Fe<sub>4</sub>TiSi<sub>3</sub> (space group P4/mmm), As dopant on a Si site (site 1 of 3), substituted fraction x = 1/12 by DFT (PBEsol) -> density of states N(E) averaged over approximately E<sub>F</sub> ± 0.4 eV 0.598 states/eV per atom
SbTe<sub>5</sub> (space group P2/m), neutral Te on the Sb site, 48-atom supercell by HSE06 hybrid DFT -> density of states N(E) averaged over approximately E<sub>F</sub> ± 0.4 eV 0.314 states/eV per atom
Ta<sub>3</sub>Nb<sub>4</sub>N<sub>7</sub> (space group Amm2), C dopant on a N site (site 1 of 7), 7.14% C-doped by DFT (PBEsol) -> density of states N(E) averaged over approximately E<sub>F</sub> ± 0.4 eV 0.221 states/eV per atom
Ge<sub>2</sub>C (space group I-4m2) by optPBE-vdW (remark: doubtful: it includes the strain energy of another functional's geometry) -> ΔE<sub>f</sub> 0.54 eV atom⁻¹
ZrTa<sub>5</sub>Ru<sub>8</sub>Ga<sub>2</sub> (space group P2/m) by r2SCAN meta-GGA -> volume per atom 15.3 Å³ per atom
Ag<sub>2</sub>HgSiSe<sub>2</sub>Te<sub>2</sub> (space group C2) by MN12-SX -> calculated widest DOS gap near the Fermi level E<sub>F</sub> 0.906 eV, calculated energy of the lowest unoccupied state relative to the highest occupied state 0.906 eV
Na<sub>3</sub>GaI<sub>4</sub> (space group I4/mmm) by WC (remark: doubtful: it includes the strain energy of another functional's geometry) -> ΔE<sub>f</sub> -1.29 eV atom⁻¹
SrAl<sub>2</sub>Se<sub>4</sub> (space group Cccm), In dopant on an Al site, substituted fraction x = 1/16 by HSE06 hybrid DFT -> calculated widest DOS gap near the Fermi level E<sub>F</sub> 3.781 eV, calculated energy of the lowest unoccupied state relative to the highest occupied state 3.781 eV
PuH<sub>3</sub> (space group P6<sub>3</sub>/mmc), C dopant on a H site (9-fold site), 5.56% C-doped by r2SCAN meta-GGA (remark: not the ground state) -> density of states N(E) averaged over approximately E<sub>F</sub> ± 0.4 eV 0.390 states/eV per atom, near-E<sub>F</sub> spin polarization 96.72 %, total spin moment per cell 26.99 μ_B, largest local magnetic moment (spin contribution) 4.878 μ_B
Zr<sub>4</sub>NO (space group I4<sub>1</sub>md), (110) facet, t<sub>film</sub> = 10.7 Å by r2SCAN meta-GGA (remark: doubtful: it includes the strain energy of another functional's geometry) -> surface energy per unit area 2.42 J m-2
Ir<sub>2</sub>RhCo<sub>4</sub>Ni (space group P4/mmm), neutral Ir vacancy (next to 8 Co and 4 Rh), 32-atom supercell, referenced to the pure elements by r2SCAN meta-GGA (remark: doubtful) -> defect formation energy 1.43 eV
Nb<sub>10</sub>Mo (space group C2/m), (001) facet, t<sub>film</sub> = 12.3 Å by r2SCAN meta-GGA -> density of states N(E) averaged over approximately E<sub>F</sub> ± 0.2 eV 1.161 states/eV per atom